Formula, Symmetry, Case, Theory, Remark, Result
Ga2CS, "I-42d, tetragonal", (100) in-plane biaxial strain of -3.6%, PET-OMAD-S (machine-learned potential), -, volume 15.0 Å³/atom
Sc3Si5, "P-62m, hexagonal", -, MACE-MPA-0 (machine-learned potential), without LO-TO splitting, top optical phonon 365 cm-1
SnIn2GeTe4, "P2/m, monoclinic", -, HSE06, -, lowest optical phonon at the zone centre (negative if imaginary) 24.07 cm⁻¹
CdBeGe2P4, "I-4, tetragonal", -, r2SCAN, -, lattice constant a 5.443 Å; lattice constant c 10.74 Å; density 4.077 g/cm³; mean distance to the nearest neighbour 2.284 Å